Calculated properties

Crystal  Symmetry  Functional  Remark  Formation energy referenced to the Fm-3m phases of Fr2LuAgBr6 and Fr2LuAgI6 [meV per atom]
Fr2LuAgI3Br3  #42  PET-MAD-S 1.6 (machine-learned potential)  doubtful: the cell and its end members may not have kept one structure  7.723